Simulation summary

1. gaseous CoCl2(tmeda), name: dichloro(tetramethylethylenediamine)cobalt: G0W0@ωB97X-D3(BJ)//ωB97X-D3(BJ) (remark: not checked against measurements) ionization energy of occupied level 19, counted from the highest, degenerate levels grouped 13.0 eV, ionization energy of occupied level 20, counted from the highest, degenerate levels grouped 13.2 eV, ionization energy of occupied level 21, counted from the highest, degenerate levels grouped 13.3 eV, ionization energy of occupied level 22, counted from the highest, degenerate levels grouped 13.4 eV, ionization energy of occupied level 23, counted from the highest, degenerate levels grouped 13.7 eV, ionization energy of occupied level 24, counted from the highest, degenerate levels grouped 13.8 eV
2. gaseous BCl2(NMe3), name: dichloro(trimethylamine)boron: G0W0@ωB97X-D3(BJ)//ωB97X-D3(BJ) (remark: not checked against measurements) ionization energy of occupied level 19, counted from the highest, degenerate levels grouped 24.2 eV, ionization energy of occupied level 20, counted from the highest, degenerate levels grouped 24.8 eV, ionization energy of occupied level 21, counted from the highest, degenerate levels grouped 30.6 eV